Calculations on a freestanding (001)-oriented nonpolar Pbcn Hf0.5Zr0.5O2 thin film with a thickness of 5 cation layers (pristine surface, alternating planes of hafnium and zirconium, indexed using lattice parameters 5.0, 5.7 and 5.2 Å) with r2SCAN+rVV10 (remark: not checked against measurements; the k-mesh can miss a band edge) yield an energy from the valence band maximum to the vacuum level (average of both surfaces) of 6.80 eV, a mean electron affinity of the two faces of 2.76 eV and a calculated bandgap (counting any surface states) of 4.04 eV.
Calculations on InGaZnO4 (R3m) with [Ti_Ga] = 4.9×10²⁰ cm⁻³ (4% of all Ga sites) (layered Ga/Zn ordering, periodically repeated neutral impurities, r2SCAN lattice of the pure host crystal, spin-orbit coupling not included) with r²SCAN (remark: not checked against measurements) yield a root-mean-square matrix element for electron scattering by dopants, multiplied by the cell volume, at wavevector transfer 0.50 Å⁻¹ and 0.80 eV from the band edge of 44 eV Å³.
With RPBE//rev-vdW-DF2, we obtain for the reaction Mo(CH3NCH2)(N(CH3)2)* → Mo(N(CH3)2)* + CH3NCH2* on Si-terminated tetragonal MoSi2(112) an activation energy from the adsorbed reactant of 1.07 eV.
With PBEsol, we obtain for w-Al0.75Sc0.25N:Gd with Gd at 16.7% of cation sites (fully relaxed, single Al28Sc12Gd8N48 SQS) an ε_11^S (static, ⊥ c) of 11.11 and a static dielectric constant parallel to c at constant strain, ε_∥^S of 15.28.
With r2SCAN+rVV10, we obtain for polar orthorhombic (Pca21) HfO2 with Yb on 6.25% of the cation sites and compensating vacancies on 1.56% of the O sites (stress-free, one Hf30Yb2O63 SQS, homogeneous ferroelectric reversal, oxygen shifting across the cation planes via the Pbcm phase) an average anion displacement relative to the cations of 0.701 Å and an effective charge per anion over the polarisation reversal path of -2.03 e.
Calculations on the coherent (112) twin boundary in Ta (Im-3m) (after lateral sliding from ideal registry, at +3% strain along the plane normal, accounting for work done against the constant tensile load) with LDA on r2SCAN geometries (remark: not checked against measurements) yield a planar fault energy of 250 mJ/m².
With HISS, we obtain for a Si dangling bond (backed by two Ge and one Si) with As in place of the Si near the interface of HfO2/SiO2 on Si0.75Ge0.25(001) strained to Si (depth 0.6 Å in Si0.75Ge0.25, interface 4 = lower (001) Si0.75Ge0.25 face meeting SiO2) (remark: one site in one model; shallow levels aren't counted) a q (E_VBM ≤ E_F ≤ E_CBM, Si0.75Ge0.25) of 0.00 e.
With harmonic transition-state theory on RPBE//rev-vdW-DF2, we obtain for the reaction CH3CH2CHCH2* → CH3CHCHCH2* + H* on Ru(10-15) a base-10 logarithm of the forward reaction rate constant in s⁻¹ at 200 °C of 12.6, a base-10 logarithm of the forward reaction rate constant in s⁻¹ at 300 °C of 12.7, a base-10 logarithm of the forward reaction rate constant in s⁻¹ at 400 °C of 12.9, a log10 of the reverse rate constant in s⁻¹ at 300 °C, per site at unit coverages of 6.9 and a log10 of the reaction probability per incident gas molecule at 300 °C of 0.0.
Calculations on an O atom (bonded to 4 Al at 1.86 to 2.07 Å; 2.8 Å from the defect's centre; 3.8 Å into the amorphous Al2O3 from the interface at the N face (000-1) of GaN) at interstitial H (charge -1; 5.0 Å into the amorphous Al2O3 from the interface at the N face (000-1) of GaN) in a stack of GaN(0001) with an overlayer of Al2O3 with PBEsol ΔSCF on HSE06 geometries (remark: atoms' shifts narrowly missed their lab check; one small model of the interface; the glass has partly ordered) yield an O 1s chemical shift from the average binding energy in the bulk-like region of the amorphous Al2O3 in the absence of the defect of -0.79 eV, an initial-state term of the O 1s XPS chemical shift, measured from the mean peak position within the amorphous Al2O3 layer of the model without the defect of -0.32 eV and a screening contribution to the O 1s binding-energy shift with respect to the average inside the a-Al2O3 without the defect of -0.47 eV.
With ωB97M-V//ωB97X-D3(BJ), we obtain for the gas-phase dissociative electron attachment e⁻ + WO2Et2 → W(O)Et2 + O⁻ (remark: not checked against measurements; a ground state's spin is unsure) a thermodynamic threshold energy at 0 K of 6.07 eV.
With r2SCAN+rVV10, we obtain for polar orthorhombic (Pca21) Hf0.5Zr0.5O2 with Al on 6.25% of the cation sites and compensating vacancies on 1.56% of the O sites ((111) film at +2% biaxial strain, one quasi-random Hf15Zr15Al2O63 cell) a mean Born dynamical charge of Al of 3.38 e, a mean Born dynamical charge of Hf of 5.20 e, a mean Born dynamical charge of Zr of 5.27 e and a mean Born dynamical charge of O of -2.60 e.
With rev-vdW-DF2, we obtain for Rh(C2H4) adsorbed on Si-terminated MnP-type RhSi(011) (axes b < a < c) a net Bader charge of the adsorbate of -0.42 e, a work function change upon adsorption at one adsorbate per 1.58 nm² of -0.25 eV and a highest unscaled harmonic adsorbate frequency ω_max of 3104 1/cm.
With HSE06, we obtain for interstitial H next to interstitial O in HfO2 (Pca21) (charge 0, spin 1/2, about C1 symmetry, nucleus: Hf with 7 O at 2.09 to 2.21 Å, 3.6 Å from the atom with the most spin) (remark: this charge is never the stable one; the electron may be partly the host's own) an atomic spin population (Voronoi partitioning) of 0.002 electrons and an atomic d spin population ρ_d (PAW sphere) of 0.002 electrons.
With r2SCAN+rVV10, we obtain for the reaction [CH3S]* + Ru(tmm)(CO)3 → [CH3S]Ru(tmm)(CO)2* + CO (Ru(tmm)(CO)3 = tricarbonyl(trimethylenemethane)ruthenium) at a full inhibitor layer of methanethiol (bound by MeSH → CH3S* + ½ H2; 6.1 per nm²), less one molecule per cell, on clean (111) facet of Cu (cell footprint 1.48 nm²) (remark: an unconfirmed saddle) a net Bader charge of the reacting S atom at the TS of -0.36 e, a net Bader charge of the reacting Ru atom at the TS of 0.85 e and a net Bader charge of the reacting C atom at the TS of 0.83 e.
With r2SCAN with HSE06 band edges, we obtain for a substitutional titanium impurity at the aluminum site in YAG (Y3Al5O12) (Ia-3d) (site 16a, first coordination shell 6 × O, average site–O distance 1.92 Å) (remark: less sure for a partly filled d or f shell; the carriers may be the host's own; a charge may not be stable; the host's gap may be too narrow; this method missed its lab check) a transition level ε(0/1-) measured from the VBM of 6.02 eV and a transition level ε(0/1-) measured down from the CBM of 0.23 eV.
With optB88-vdW//rev-vdW-DF2, we obtain for the reaction SiCl(CH3)3* → SiCl(CH3)2* + CH3* on Ir(111) (remark: not checked against measurements) a surface reaction energy ΔE, each adsorbate in its own cell of -1.00 eV.
Calculations on Zn-Hf co-doped wurtzite AlN with 8.33% Zn and 8.33% Hf on the cation sites (fully relaxed, single Al40Zn4Hf4N48 SQS) with LDA yield a stiffened longitudinal acoustic velocity along c of 8.85 km s⁻¹.
Calculations on the (11-27)[1-100] symmetric tilt grain boundary in hcp Zr with r²SCAN (remark: this method missed its lab check; may depend on the cell's size) yield an interfacial energy of the grain boundary of 0.7 J m⁻² and an excess volume per area, ΔV/A of 0.05 Å.
With LAK on r2SCAN geometries, we obtain for an O atom (bonded to 2 Ga and 1 Zn; 3.67 Å from the defect) at an O vacancy (charge +2; the missing O was bonded to 2 In and 1 Zn; nearest metals In at 2.2 Å, Ga at 2.4 Å, Zn at 2.7 Å, Ga at 3.0 Å and In at 3.0 Å) in amorphous InGaZnO4 (remark: such values missed their lab check; a learned potential made the glass) an electric quadrupole coupling constant C_Q of the O-17 nucleus of 5.28 MHz.
With a collision-limit estimate on PBE0-D3(BJ), we obtain for the gas-phase reaction W(NEtMe)6 → W(NEtMe)5 + NEtMe (remark: not checked against measurements) a log10 k_∞ (s⁻¹), upper bound, 200 °C of 2.0, a log10 k_∞ (s⁻¹), upper bound, 300 °C of 5.5 and a log10 k_∞ (s⁻¹), upper bound, 400 °C of 7.9.
With PBE0-D3(BJ), we obtain for the gas-phase reaction MoMeCl5 → MoCl5 + Me a reactant Mo-C distance to the leaving group of 2.150 Å, a total Wiberg-Mayer bond order to the leaving ligand of 0.86, an inverse compliance constant of the breaking bond of 146 N/m, a QTAIM charge of the leaving ligand in the reactant of -0.05 e and a vertical electronic dissociation energy (unrelaxed fragments) of 149 kJ mol⁻¹.
Calculations on a substitutional arsenic impurity at the oxygen site in alpha-quartz SiO2 (charge -1, atom: As with 2 Si at 2.18 to 2.19 Å, part of the defect) with r²SCAN yield a ground-state Bader charge of As of -1.45 e.
With PBE0-D3(BJ) on r2SCAN+rVV10 geometries, we obtain for the reaction Si-H + H2O → Si-OH + H2 of one molecule with one Si-H bond in a-SiC:H with 42 at.% H (modeled as Si40C44H60) (scissile bond 1.49 Å, one site picked for low product energy, Si reaction center bound to 1 H and 3 C, departing H bound to 1 Si) (remark: not checked against measurements; the glass is a bond-switching model) a pre-reactive complex energy relative to the separated reactants (free molecule and empty glass) of -0.37 eV.
Calculations on an O atom (bonded to 2 Hf at 1.97 to 2.03 Å with an angle of 111°; 1.2 Å into the amorphous HfO2 from the interface) in a stack of HfO2 on (001) germanium with HSE06 (remark: one small model of the interface) yield a ground-state IAO charge of O of -0.80 e.
With r2SCAN+rVV10//rev-vdW-DF2, we obtain for Al–Cl bond scission of AlCl* to Al* + Cl* over Rh(211) (remark: this method puts whole depositions too far uphill; the slab's lower magnetic state isn't used) a surface reaction energy ΔE, each adsorbate in its own cell of -0.07 eV.
With r²SCAN, we obtain for the Al adatom on Al-terminated fluorite AuAl2(111) (ideal cut, lowest-energy termination) (remark: not checked against measurements; this ideal face wouldn't be stable in equilibrium) a ν_HTST of 7.9 THz and a magnitude of the imaginary frequency at the saddle point of 2.3 THz.
Calculations on the reaction [C2H3O2]* + MoCl5 → Cl* + [C2H3O2]MoCl4* at a full inhibitor layer of acetic acid (bound by AcOH → C2H3O2* + ½ H2; 6.8 per nm²) on clean (0001) facet of Co (cell footprint 1.47 nm²) with r2SCAN+rVV10 (remark: an unconfirmed saddle) yield a d(Mo–O) of the reacting pair at the TS of 2.26 Å, a d(Mo–Cl) of the reacting pair at the TS of 2.45 Å and a d(Cl–Co) of the reacting pair at the TS of 2.98 Å.
With PBEsol, we obtain for r-TiO2 (rutile phase) ((001)-oriented film, 25% of the strain needed to match MoO2, I212121 symmetry) (remark: not checked against measurements; its symmetry isn't settled) a strain energy relative to the unstrained cell of 11.5 meV per formula unit, an average in-plane stress (tensile positive) of 4.1 GPa and a biaxial strain (positive = tensile) of 1.37 %.
With r2SCAN + defect scattering theory, we obtain for interstitial oxygen in Al-Mo compound Al5Mo (R-3c) (remark: not checked against measurements) a Δρ_0,avg/c in the dilute limit of 21.8 μΩ cm per at.%, a dρ_0,a/dc (c → 0) of 26.7 μΩ cm per at.% and a specific residual resistivity along the c axis (dilute limit) of 11.9 μΩ cm per at.%.
Calculations on the mean line of the regular Ti atoms inside the electrode in a stack of amorphous Al2O3 sandwiched between TiN(001) electrodes with 5.2 additional O atoms/nm² with PBEsol ΔSCF on r2SCAN geometries (remark: one small model of the interface; the stack has a lower, rebuilt form) yield a Ti 2p3/2 XPS peak position in binding energy (E_F = 0, calibrated to one measured peak) of 455.49 eV.
With rev-vdW-DF2, we obtain for 5-atom Rh nucleus on a substrate-free MoS2 monolayer with one S vacancy for every 16 top S sites (putative global minimum, unreacted with the surface) (remark: the same calculation in r2SCAN+rVV10 missed its lab check; each separated part has a vacancy of its own; rests on an intact structure that is metastable against reacting with the surface) an energy to remove one atom from the cluster as an isolated adatom of -0.82 eV.
With HSE06-D3(BJ)//r2SCAN+rVV10, we obtain for the etch step (*Ge)2(*GeH)SiH + H2O(g) → (*Ge)(*GeH)SiH(OH) + *GeH (H2O breaking the Si-Ge back bond) on (100) surface of Si0.5Ge0.5 in the 2×1 reconstruction with one H at each end of every dimer (fourfold-coordinated Si, initially 1.49 Å from H and 2.38/2.39/2.45 Å from its Ge neighbors, 2.39 Å bond dissociates, 1.22 nm² simulation cell) (remark: its k-points omit Γ, so the gap may be too wide; one random arrangement of the alloy) a calculated band gap of the thin slab before the reaction step, including surface states of 2.07 eV, a highest occupied level of the slab relative to the vacuum level before reaction of -5.27 eV, a pre-reaction lowest unoccupied energy level of the slab with respect to vacuum of -3.20 eV, a calculated energy gap E_g of the thin slab with its surface states at the transition state of 1.84 eV and a calculated thin-slab band gap including surface states with the products adsorbed of 2.15 eV.